Calculations on one impact of a neutral 25 eV Ar atom on F/Si(100) at a coverage of 13.5 atoms/nm² (starting from the clean p(2×2) buckled-dimer surface) (incident along the normal, aimed at a point 0.1 Å from the middle of the widest gap between the top atoms, on a line that passes 1.44 Å from F 0.5 Å below the top and 0.89 Å from Si 3.5 Å below the top, slab at 0 K) with DFT-r2SCAN (remark: not checked against measurements; a longer run might end differently; one trajectory, not a mean) yield a permanent energy change of the relaxed substrate and any sputtered or scattered species at rest, referenced to the unbombarded substrate and free projectile of 2.16 eV.